DFT results

1. monoclinic Co3Ni2Si10 in C2/m, uniaxial strain ∥ [010]: -1%: GGA-PBE unit-cell edge length a 12.63 Å, length of lattice vector b 3.761 Å, c 9.339 Å, crystal density 4.936 g/cm^3, average nearest-neighbour interatomic distance 2.310 Å, minimum first-shell distance around Si 2.295 Å
2. orthorhombic Sn2GeSi in Pmm2, -1% isotropic strain within the (001) plane: LDA unit-cell edge length a 4.151 Å, length of lattice vector b 4.210 Å, c 6.090 Å, crystal density 5.275 g/cm^3, average nearest-neighbour interatomic distance 2.518 Å, minimum first-shell distance around Si 2.448 Å
3. rhombohedral GeSi4C4Sn in R3m, +1.6% isotropic strain within the (0001) plane: GGA-PBE unit-cell edge length a 3.349 Å, c 42.21 Å, crystal density 4.274 g/cm^3, average nearest-neighbour interatomic distance 1.975 Å, minimum first-shell distance around Si 1.851 Å, maximum first-shell Si–neighbour separation r_max 2.021 Å
4. LiNiIrO4 in P1: PBE+U unit-cell edge length a 5.934 Å, length of lattice vector b 6.005 Å, c 8.581 Å